monoclinic HfO2 [P21/c], B on Hf's site, charge 0, spin 1/2, about C1 symmetry, nucleus: B with 3 O at 1.37 to 1.40 Å and 1 Hf at 2.54 Å, part of the defect, 3.39 Å from the atom with the most spin by r²SCAN on HSE06 geometries → nuclear quadrupole coupling constant of ¹¹B 3.45 MHz, atomic spin population (Voronoi partitioning) 0.000 electrons
diamond cubic Si [Fd-3m], B on Si's site next to S on Si's site, charge 0, spin 1/2, about C3v symmetry, nucleus: B with 3 Si at 2.02 Å, part of the defect and with the most spin by r²SCAN on HSE06 geometries (remark: probably depends on the cell's size) → nuclear quadrupole coupling constant of ¹¹B 3.06 MHz, atomic spin population (Voronoi partitioning) 0.285 electrons
cubic boron nitride (BN) [F-43m, #216], point defect N_i, charge 0, spin 1/2, about D2 symmetry, nucleus: B with 4 N at 1.55 to 1.56 Å, 6.03 Å from the atom with the most spin, mean of 4 alike by r²SCAN on HSE06 geometries → nuclear quadrupole coupling constant of ¹¹B 0.08 MHz, atomic spin population (Voronoi partitioning) 0.001 electrons